Simulation summary

HSE06 hybrid DFT run on Sr(AsF6)F (P-1) finished: theoretical least direct gap = 6.98 eV, theoretical band gap with spin-orbit coupling = 6.98 eV
HSE06 hybrid DFT run on orthorhombic Cs2SnTe4 (No. 62) finished: theoretical least direct gap = 1.25 eV, theoretical band gap with spin-orbit coupling = 1.12 eV, theoretical least direct gap with spin-orbit coupling = 1.18 eV
HSE06 hybrid DFT run on monoclinic GeN4Sr4 (No. 14) finished: theoretical least direct gap = 1.84 eV, theoretical band gap with spin-orbit coupling = 1.82 eV
HSE06 hybrid DFT run on monoclinic Cl6MnRbV (No. 5) finished: theoretical least direct gap = 2.69 eV
HSE06 hybrid DFT run on monoclinic Co2S3Ta (No. 11) finished: theoretical least direct gap = 0.33 eV
HSE06 hybrid DFT run on orthorhombic F6FrGaMn (No. 74) finished: theoretical least direct gap = 4.51 eV, theoretical band gap with spin-orbit coupling = 4.46 eV
r2SCAN meta-GGA run on hexagonal AgRhSe2 (No. 194) finished: theoretical least direct gap = 0.81 eV
HSE06 hybrid DFT run on SrB2Se4 (Cc) finished: theoretical least direct gap = 3.25 eV, theoretical band gap with spin-orbit coupling = 3.01 eV
HSE06 hybrid DFT run on ZnAlON (Pmc21) finished: theoretical least direct gap = 2.51 eV, theoretical band gap with spin-orbit coupling = 2.51 eV
r2SCAN+rVV10 run on monoclinic As2Cs2Se9Sn (No. 4) finished: theoretical least direct gap = 1.04 eV, theoretical band gap with spin-orbit coupling = 0.90 eV [observed: As2Cs2Se9Sn (monoclinic): band gap = 1.45 eV]
HSE06 hybrid DFT run on monoclinic BF3H2O (No. 14) finished: theoretical least direct gap = 10.39 eV, theoretical band gap with spin-orbit coupling = 10.39 eV
r2SCAN+U run on Cs2CuF4 (Cmce) finished: theoretical least direct gap = 3.60 eV
HSE06 hybrid DFT run on orthorhombic Cl2HK3 (No. 71) finished: theoretical least direct gap = 5.49 eV, theoretical band gap with spin-orbit coupling = 5.21 eV
HSE06 hybrid DFT run on monoclinic I4PuSc (No. 10) finished: theoretical least direct gap = 0.55 eV
HSE06 hybrid DFT run on triclinic zirconium fluoride (No. 2) finished: theoretical least direct gap = 7.90 eV, theoretical band gap with spin-orbit coupling = 7.75 eV
HSE06 hybrid DFT run on orthorhombic AgInNpS4 (No. 74) finished: theoretical least direct gap = 2.16 eV